Computed values

Compound; System; Functional; Remark; Result
reduced-density amorphous InGaZnO4 (ρ = 4.75 g cm⁻³); O atom (bonded to 1 In, 1 Ga and 1 Zn at 1.81 to 2.03 Å), defect-free, quenched sample 1; r2SCAN meta-GGA; "such values missed their lab check; a learned potential made the glass"; "¹⁷O quadrupole coupling constant (C_Q) 3.69 MHz; EFG asymmetry parameter η 0.77"
a-InGaZnO (In:Ga:Zn = 5:1:3); O atom (bonded to 2 In and 2 Zn at 1.89 to 2.29 Å), defect-free, quenched sample 4; HSE06 on r2SCAN geometries; "such values missed their lab check; a learned potential made the glass"; ¹⁷O quadrupole coupling constant (C_Q) 2.01 MHz
amorphous Ga2O3; "O atom (bonded to 3 Ga; 2.94 Å from the defect) at an O vacancy holding one H (charge +1; as H on metal; the missing O was bonded to 3 Ga; nearest metals Ga at 1.7 Å, Ga at 1.9 Å, Ga at 2.1 Å, Ga at 3.3 Å and Ga at 3.4 Å)"; r2SCAN meta-GGA; "such values missed their lab check; a learned potential made the glass"; "¹⁷O quadrupole coupling constant (C_Q) 4.82 MHz; EFG asymmetry parameter η 0.42"
a-InGaZnO (In:Ga:Zn = 3:1:2); O atom (bonded to 3 In and 1 Zn at 2.07 to 2.31 Å), defect-free, quenched sample 2; r2SCAN meta-GGA; "such values missed their lab check; a learned potential made the glass; the sign means little, as η is near 1"; "¹⁷O quadrupole coupling constant (C_Q) -2.53 MHz; EFG asymmetry parameter η 0.98"
amorphous In-Ga-Zn oxide (In:Ga:Zn = 10:1:1); O atom (bonded to 3 In at 2.04 to 2.23 Å), defect-free, quenched sample 3; r2SCAN with semicore states; "such values missed their lab check; a learned potential made the glass"; ¹⁷O quadrupole coupling constant (C_Q) -3.29 MHz
a-InGaZnO (In:Ga:Zn = 2:2:1); O atom (bonded to 2 In, 1 Ga and 1 Zn at 1.83 to 2.39 Å), defect-free, quenched sample 4; HSE06 on r2SCAN geometries; "such values missed their lab check; a learned potential made the glass"; ¹⁷O quadrupole coupling constant (C_Q) 4.70 MHz
a-InGaZnO (In:Ga:Zn = 2:1:3); "O atom (neighbours Zn at 1.85 Å (which has 3 O), Zn at 1.99 Å (4 O), In at 2.25 Å (6 O); 3.67 Å from the defect) at interstitial H (charge -1; as H on metal; nearest metals In at 1.8 Å, In at 2.5 Å, In at 2.9 Å, In at 3.2 Å and Zn at 3.3 Å)"; r2SCAN meta-GGA; "such values missed their lab check; a learned potential made the glass; usually not the lowest form at this charge"; "¹⁷O quadrupole coupling constant (C_Q) 5.33 MHz; EFG asymmetry parameter η 0.27"
amorphous Ga-Zn oxide (Ga:Zn = 1:2); "O atom (bonded to 4 Zn; 3.90 Å from the defect) at interstitial H (charge +1; as a hydroxyl; nearest metals Ga at 2.4 Å, Zn at 2.5 Å, Zn at 2.5 Å, Zn at 2.6 Å and Zn at 2.8 Å)"; r2SCAN meta-GGA; "such values missed their lab check; a learned potential made the glass; includes a lasting rearrangement of the glass"; "¹⁷O quadrupole coupling constant (C_Q) 3.91 MHz; EFG asymmetry parameter η 0.22"
amorphous In-Zn-O with In:Zn = 1:1; "O atom (bonded to 3 In and 1 Zn; 3.43 Å from the defect) at interstitial H (charge +1; as a hydroxyl; nearest metals Zn at 2.5 Å, Zn at 2.6 Å, Zn at 2.6 Å, Zn at 2.7 Å and Zn at 2.7 Å)"; HSE06 on r2SCAN geometries; "such values missed their lab check; a learned potential made the glass; the structure isn't a minimum in HSE06; includes a lasting rearrangement of the glass"; ¹⁷O quadrupole coupling constant (C_Q) -2.08 MHz